{"compound": "MgTaGe", "system": "(001) thin film, thickness t ≈ 14 Å (ordered-cell indices), In substitution at the outermost Mg sites", "method": "DFT-PBEsol", "work function [eV]": 4.58}
{"compound": "Sc4Au3In", "space_group": "R-3m, #166", "system": "(11-20) surface plane, thickness t = 4.8 Å", "method": "hybrid DFT (HSE06)", "work function [eV]": 3.88}
{"compound": "Ru4Ni", "space_group": "Immm, #71", "system": "(010) surface plane, thickness t = 5.5 Å", "method": "optB86b-vdW", "work function [eV]": 5.10}
{"compound": "SrPd2Sb2", "space_group": "P4/nmm, #129", "system": "(100) surface plane, thickness t = 13.9 Å", "method": "HSEsol", "work function [eV]": 4.20}
{"compound": "FrNa2Bi", "space_group": "Pmmn, #59", "system": "(100) surface plane, thickness t = 8.2 Å", "method": "MS-B86bl", "remark": "doubtful", "work function [eV]": 2.80}
{"compound": "CaNi4Sb2", "space_group": "I4/mcm, #140", "system": "(101) surface plane, thickness t = 13.5 Å", "method": "DFT (r2SCAN)", "work function [eV]": 3.92}
{"compound": "CuSn2As3", "space_group": "Cc, #9", "system": "(010) surface plane, thickness t = 6.2 Å", "method": "hybrid DFT (HSE06)", "work function [eV]": 4.85}
{"compound": "Pd7In", "space_group": "I4/mmm", "system": "(100) surface, 5.9 Å film", "method": "DFT (r2SCAN)", "work function [eV]": 4.88}
{"compound": "Mg3Pd4Al2", "space_group": "P-3m1", "system": "(11-20) surface, 8.7 Å film", "method": "DFT (r2SCAN)", "work function [eV]": 4.21}
{"compound": "Ti6InSb2", "space_group": "P-62m, #189", "system": "(10-10) surface plane, thickness t = 6.3 Å", "method": "DFT-PBEsol", "work function [eV]": 4.10}
{"compound": "HfTa2N", "space_group": "P4/nmm, #129", "system": "(100) surface plane, thickness t = 8.1 Å", "method": "DFT-PBEsol", "work function [eV]": 3.70}
{"compound": "ScPtIn2", "space_group": "I4/mmm", "system": "(100) surface, 4.5 Å film", "method": "hybrid DFT (HSE06)", "work function [eV]": 3.94}
{"compound": "Pt2NiZn", "space_group": "I4/mmm", "system": "(100) surface, 9.7 Å film", "method": "DFT-PBEsol", "work function [eV]": 5.18}
{"compound": "YAu2In", "system": "(110) thin film, ~7 Å thick, outermost Au replaced by Ag", "method": "DFT-PBEsol", "work function [eV]": 3.95}
{"compound": "SrPdSi3", "space_group": "I4mm, #107", "system": "(100) surface plane, thickness t = 8.5 Å", "method": "DFT-PBEsol", "work function [eV]": 3.91}
{"compound": "Mn2Bi3", "system": "(0001) film, about 9 Å thick, with Ti for the outermost Mn", "method": "AM05", "work function [eV]": 3.21}